[r2SCAN meta-GGA] interstitial Cu in Si-rich a-SiN:H (13 at.% H), charge +1, mean over cells (remark: the glass is a bond-switching model): total magnetic moment in the initial state of migration = 0 μB, shortest interatomic distance to Cu in the initial state of migration = 1.96 Å, distortion energy of the amorphous matrix in the initial state of migration = 0.52 eV
[PBEsol on r2SCAN+rVV10 geometries] Sc_Al–O_N pair at the 180° (213̄0) domain wall in wurtzite AlN, an IDB* with a kink every 2½ cells, whose step moves those kinks, charge +1, defect at (0.333, 0.667, 0) and (-0.333, 0.333, 0) of the non-polar parent's cell, one defect per 123 Å² of wall (remark: not checked against measurements; uncorrected for its images' field, which can attract the wall): highest overall energy barrier for domain-wall motion past the defect in the easier direction = 1.614 eV, overall activation energy for the domain wall to cross the defect, harder direction = 1.661 eV